First-principles data

r²SCAN+rVV10 run on Mg3Si2Te6 [P-31c] finished: pressure derivative of the average refractive index (dn/dP) = 31.62 10⁻³ per GPa, largest stress-optical coefficient = 22.03 per TPa, max. AOFM for longitudinal acoustic waves = 105.11 10⁻¹⁵ s³/kg, highest value of the Brillouin figure n⁷p²/(ρv) = 1282 10⁻⁹ m² s/kg
r²SCAN+rVV10 run on Sr8H8I5Br3 [Pm] finished: pressure derivative of the average refractive index (dn/dP) = 35.36 10⁻³ per GPa, largest stress-optical coefficient = 17.26 per TPa, max. AOFM for longitudinal acoustic waves = 73.7 10⁻¹⁵ s³/kg, highest value of the Brillouin figure n⁷p²/(ρv) = 431.6 10⁻⁹ m² s/kg